DFT results

[rev-vdW-DF2 on r²SCAN+rVV10 geometries] amorphous hydrogenated silicon carbonitride (a-SiCN:H) containing 21 at.% hydrogen (Si46N32C26H28 model), one CH4 molecule, site: one cell's bottleneck, ring: 8 Si, 4 C, 4 N, center to nearest atom of undisturbed glass: 1.51 Å, shortest contact: H–H 1.81 Å (remark: not checked against measurements; the glass is a bond-switching model; for the intact gas, which may also react with the glass): ETS − E_gas for permeation (TS: highest point of the easiest path through the glass, gas: free-gas reference state) = 2.57 eV, migration energy Em (deepest site to the peak of the lowest-barrier path across the glass) = 2.95 eV
[PBE0-D3(BJ) on r²SCAN+rVV10 geometries] amorphous SiO2 network, one H2 molecule, at the migration bottleneck of one glass model, inside a ring with 7 Si and 7 O members, centred 2.27 Å from the nearest atom before gas insertion, tightest contact 2.11 Å from guest H to host O (remark: not checked against measurements; a learned potential made the glass): ETS − E_gas for permeation (TS: highest point of the easiest path through the glass, gas: free-gas reference state) = 0.28 eV, migration energy Em (deepest site to the peak of the lowest-barrier path across the glass) = 0.44 eV
[rev-vdW-DF2 on r²SCAN+rVV10 geometries] porous carbon-doped oxide (SiCOH) with a methyl-to-silicon ratio of 2:3 (Si27C18O45H54 supercell), one HF molecule, bottleneck of one cell, d(center–nearest atom) = 2.26 Å in the unperturbed host, guest–host d_min = 2.10 Å for H···H (remark: not checked against measurements; the glass is a bond-switching model; one of the path's saddles is unconfirmed, so the barrier may be too low; a lower path may be missing): ETS − E_gas for permeation (TS: highest point of the easiest path through the glass, gas: free-gas reference state) = -0.23 eV, migration energy Em (deepest site to the peak of the lowest-barrier path across the glass) = 0.27 eV
[rev-vdW-DF2 on r²SCAN+rVV10 geometries] borophosphosilicate glass (BPSG) with 3 B and 2 P atoms per 14 Si atoms (Si28B6P4O75 cell), one H2 molecule, site: bottleneck of one cell, ring atoms: 5 Si, 3 B, 2 P, 10 O, center to nearest atom of undisturbed glass: 1.93 Å, closest contact: H–O 2.23 Å (remark: not checked against measurements; the glass is a bond-switching model): ETS − E_gas for permeation (TS: highest point of the easiest path through the glass, gas: free-gas reference state) = 0.47 eV, migration energy Em (deepest site to the peak of the lowest-barrier path across the glass) = 0.63 eV
[rev-vdW-DF2 on r²SCAN+rVV10 geometries] organosilicate glass (SiCOH) with CH3/Si = 1 (Si22C22O33H66 model), one N2 molecule, single-cell bottleneck, center-to-nearest-atom distance 1.81 Å in the pristine glass, closest approach 2.46 Å between N and H (remark: not checked against measurements; the glass is a bond-switching model; one of the path's saddles is unconfirmed, so the barrier may be too low): ETS − E_gas for permeation (TS: highest point of the easiest path through the glass, gas: free-gas reference state) = 0.26 eV, migration energy Em (deepest site to the peak of the lowest-barrier path across the glass) = 0.45 eV
[rev-vdW-DF2 on r²SCAN+rVV10 geometries] organosilicate glass (SiCOH) with one methyl group to three Si (modelled as Si30C10O55H30), one Kr atom, at one cell's bottleneck, centred 1.07 Å from the nearest atom of the undisturbed glass, closest contact Kr to H 2.66 Å (remark: not checked against measurements; the glass is a bond-switching model): ETS − E_gas for permeation (TS: highest point of the easiest path through the glass, gas: free-gas reference state) = 0.48 eV, migration energy Em (deepest site to the peak of the lowest-barrier path across the glass) = 0.68 eV
[r²SCAN+rVV10] amorphous Si2N2O network, one H2 molecule, at one supercell's bottleneck, ringed by 5 Si, 3 N and 2 O atoms and centred 1.5 Å from the nearest atom of the empty host, with a closest H–O contact of 1.89 Å (remark: not checked against measurements; a learned potential made the glass): ETS − E_gas for permeation (TS: highest point of the easiest path through the glass, gas: free-gas reference state) = 1.93 eV, migration energy Em (deepest site to the peak of the lowest-barrier path across the glass) = 2.00 eV, ZPE correction to the permeation barrier = 0.21 eV
[r²SCAN+rVV10] phosphorus-doped oxide (PSG) with 1 P per 8 Si (Si32P4O74 cell), one CO2 molecule, single-cell bottleneck, center-to-nearest-atom distance 2.02 Å in the pristine glass, closest approach 2.46 Å between C and O (remark: not checked against measurements; the glass is a bond-switching model; bonds of the glass change; what the saddle joins is unconfirmed; the barrier is only a lower bound for its path): ETS − E_gas for permeation (TS: highest point of the easiest path through the glass, gas: free-gas reference state) = 0.89 eV, migration energy Em (deepest site to the peak of the lowest-barrier path across the glass) = 1.43 eV, ZPE correction to the permeation barrier = 0.05 eV
[r²SCAN on r²SCAN+rVV10 geometries] amorphous Al2O3 network, one Ar atom, bottleneck site of one supercell, within a ring formed by 6 Al and 6 O atoms, centred 0.88 Å from the closest atom of the undistorted network, shortest contact Ar···Al = 2.22 Å (remark: not checked against measurements; a learned potential made the glass; bonds of the glass change; a lower path may be missing): ETS − E_gas for permeation (TS: highest point of the easiest path through the glass, gas: free-gas reference state) = 5.71 eV, migration energy Em (deepest site to the peak of the lowest-barrier path across the glass) = 4.72 eV
[PBE0-D3(BJ) on r²SCAN+rVV10 geometries] amorphous SiOCN with 11% H (modelled as Si40O40N18C10H14), one Kr atom, at one cell's bottleneck, in a ring of 9 Si, 2 C, 4 N and 3 O atoms, centred 1.82 Å from the nearest atom of the undisturbed glass, closest contact Kr to H 2.44 Å (remark: not checked against measurements; the glass is a bond-switching model): ETS − E_gas for permeation (TS: highest point of the easiest path through the glass, gas: free-gas reference state) = 1.59 eV, migration energy Em (deepest site to the peak of the lowest-barrier path across the glass) = 1.95 eV
[r²SCAN+rVV10] amorphous Si4O5N2 network, one HCl molecule, at one supercell's bottleneck, ringed by 7 Si, 3 N and 4 O atoms and centred 2.23 Å from the nearest atom of the empty host, with a closest H–O contact of 1.62 Å (remark: not checked against measurements; a learned potential made the glass; for the intact gas, which may also react with the glass; the top is approximate, as no saddle converged): ETS − E_gas for permeation (TS: highest point of the easiest path through the glass, gas: free-gas reference state) = 1.32 eV, migration energy Em (deepest site to the peak of the lowest-barrier path across the glass) = 1.54 eV, ZPE correction to the permeation barrier = 0.08 eV
[rev-vdW-DF2 on r²SCAN+rVV10 geometries] amorphous silicon oxycarbide with 9% C and no H (modelled as Si42C10O64), one CO2 molecule, at one cell's bottleneck, in a ring of 9 Si and 9 O atoms, centred 2.43 Å from the nearest atom of the undisturbed glass, closest contact C to O 2.52 Å (remark: not checked against measurements; the glass is a bond-switching model; for the intact gas, which may also react with the glass): ETS − E_gas for permeation (TS: highest point of the easiest path through the glass, gas: free-gas reference state) = 0.36 eV, migration energy Em (deepest site to the peak of the lowest-barrier path across the glass) = 0.78 eV